{"compound": "BaHgSe", "space_group": "P63/mmc", "method": "r²SCAN+rVV10", "density [g/cm³]": 7.46, "energy above competing phases [meV/atom]": 99, "cohesive energy [eV/atom]": 3.39}
{"compound": "Ti₁₈Al₅Ge₇N₉", "space_group": "Cm", "method": "r²SCAN", "density [g/cm³]": 5.23, "cohesive energy [eV/atom]": 5.60, "states at Fermi level [per eV per atom]": 0.319}
{"compound": "Y7ScO12", "space_group": "C2/c", "method": "r²SCAN+rVV10", "density [g/cm³]": 4.95, "energy above competing phases [meV/atom]": 14, "cohesive energy [eV/atom]": 7.35}
{"compound": "SmPdSn", "space_group": "Pnma", "method": "r²SCAN", "density [g/cm³]": 9.09, "states at Fermi level [per eV per atom]": 0.535}
{"compound": "KSbS₂", "space_group": "P2/c", "observed": "KSbS2 (C2/c): density 3.19 g/cm³ (direct density measurement)", "method": "GGA-PBEsol", "density [g/cm³]": 3.63, "energy above competing phases [meV/atom]": 22}
{"compound": "CuMg3AlTe5", "space_group": "P3m1", "system": "no spin", "method": "r²SCAN+rVV10", "density [g/cm³]": 4.95, "cohesive energy [eV/atom]": 3.30}
{"compound": "CrSi2-type WAl₂", "space_group": "P6₂22", "system": "no spin", "method": "r²SCAN", "density [g/cm³]": 8.67, "cohesive energy [eV/atom]": 5.07, "states at Fermi level [per eV per atom]": 0.726}
{"compound": "NbRuSi₂", "space_group": "Pnma", "method": "r²SCAN", "density [g/cm³]": 7.27, "energy above competing phases [meV/atom]": 17, "cohesive energy [eV/atom]": 6.17, "states at Fermi level [per eV per atom]": 0.30}
{"compound": "Ac₈Pd₉Se₁₂", "space_group": "I4̄2d", "method": "r²SCAN", "density [g/cm³]": 8.77, "energy above competing phases [meV/atom]": 137, "cohesive energy [eV/atom]": 4.79}
{"compound": "La₃Ga₃Mo₂O₁₂", "space_group": "P1", "method": "r²SCAN", "density [g/cm³]": 6.82, "energy above competing phases [meV/atom]": 170, "cohesive energy [eV/atom]": 5.83}
{"compound": "Sc3Ti4MoN8", "space_group": "R-3m", "method": "r²SCAN", "density [g/cm³]": 5.47, "energy above competing phases [meV/atom]": 24, "cohesive energy [eV/atom]": 6.51, "states at Fermi level [per eV per atom]": 0.35}
{"compound": "Cu₁₆GaB₁₅S₃₂", "space_group": "P4̄", "method": "r²SCANh", "density [g/cm³]": 4.12}
{"compound": "LiSc₃Sb₂Te₂", "space_group": "R3̄m", "method": "r²SCAN", "density [g/cm³]": 5.15, "energy above competing phases [meV/atom]": 13, "cohesive energy [eV/atom]": 4.16, "states at Fermi level [per eV per atom]": 0.13}
{"compound": "ThZrO₄", "space_group": "P2₁", "method": "r²SCAN", "density [g/cm³]": 8.10, "energy above competing phases [meV/atom]": 108, "cohesive energy [eV/atom]": 7.67}
{"compound": "TiSi₂", "space_group": "I4/mmm", "observed": "TiSi2 (Fddd): density 4.043 g/cm³", "method": "r²SCAN", "density [g/cm³]": 4.09, "energy above competing phases [meV/atom]": 230, "cohesive energy [eV/atom]": 4.99, "states at Fermi level [per eV per atom]": 0.50}
{"compound": "CuHgBeAlTe₄", "space_group": "P222₁", "method": "r²SCAN+rVV10", "density [g/cm³]": 6.13, "energy above competing phases [meV/atom]": 26, "cohesive energy [eV/atom]": 3.14}
{"compound": "CuInZr₂S₆", "space_group": "P1̄", "method": "r²SCAN+rVV10", "density [g/cm³]": 4.26, "cohesive energy [eV/atom]": 5.01}
{"compound": "Zn₆Sc₅N₉", "space_group": "P3̄m1", "method": "r²SCAN", "density [g/cm³]": 5.41, "energy above competing phases [meV/atom]": 10, "cohesive energy [eV/atom]": 4.69}
{"compound": "ScZr₂NbN₄", "space_group": "I4̄m2", "method": "r²SCAN", "density [g/cm³]": 6.79, "energy above competing phases [meV/atom]": 90, "cohesive energy [eV/atom]": 6.95, "states at Fermi level [per eV per atom]": 0.31}
{"compound": "NbPdTe₅", "space_group": "Pmma", "method": "r²SCAN+rVV10", "density [g/cm³]": 6.77, "energy above competing phases [meV/atom]": 20, "cohesive energy [eV/atom]": 3.78, "states at Fermi level [per eV per atom]": 0.24}
{"compound": "HfPd2Pt6", "space_group": "Immm", "method": "r²SCAN", "density [g/cm³]": 18.50, "cohesive energy [eV/atom]": 5.95, "states at Fermi level [per eV per atom]": 0.965}
{"compound": "BiSiAsO₅", "space_group": "P2₁", "method": "r²SCAN", "density [g/cm³]": 4.86, "energy above competing phases [meV/atom]": 71, "cohesive energy [eV/atom]": 4.90}
{"compound": "ScAl₃C₃", "space_group": "P6₃/mmc", "method": "r²SCAN", "density [g/cm³]": 3.32, "energy above competing phases [meV/atom]": -83, "cohesive energy [eV/atom]": 5.87}
{"compound": "Ba₂CBi", "space_group": "P1", "method": "r²SCAN+rVV10", "density [g/cm³]": 5.99, "cohesive energy [eV/atom]": 4.45}